Computed values

- α-cristobalite SiO₂(101) with a single-silanol density of 4.9 nm⁻², reaction O-SiH2(NMe2)* + H2O → O-SiH2(OH)* + HNMe2 (co-reactant's ligand exchange; following O-H* + SiH2(NMe2)2 → O-SiH2(NMe2)* + HNMe2; the grafted Si is bonded to one O of the surface), 1.63 nm² surface cell: RPBE//r2SCAN+rVV10 (remark: not checked against measurements) E_ads before reaction (negative = bound) -0.37 eV, energy of the separated products relative to the separated reactants -0.25 eV, reaction energy from separated reactants to separated products at the most favorable site found -0.67 eV, E(adsorbed products before desorption) − E(separated reactants) -0.29 eV, volatile by-product desorption energy 0.04 eV
- Si(110), with one H on each top Si atom, etch step Cl2(g) → Cl (held as an anion, near the surface but with no covalent bond to it) + Cl (on the site's neighbour Si), with the surface's Si-Si parted, and Si-H formed (the first reaction of Cl2 near the Si-Si chain bond of (*Si)(*SiH)2SiH), 1.25 nm² cell: HSE06-D3(BJ)//r2SCAN+rVV10 with a ωB97M-V cluster correction (remark: not checked against measurements) E_ads of the reactant (negative if bound) -0.12 eV
- clean Ge(111) 2×2 surface with Ge adatoms, reaction Sb(CH3)3(g) → Sb(CH3)2* + CH3* (dissociative adsorption; Sb(CH3)2 goes to the Ge adatom and CH3 to the Ge rest atom) at an adatom and the nearest rest atom (bare Ge and bare Ge), surface cell area 1.66 nm²: rev-vdW-DF2//r2SCAN+rVV10 (remark: not checked against measurements) reactant adsorption energy (negative if bound) -0.58 eV, E_rxn (product vs. separated reactants) -1.28 eV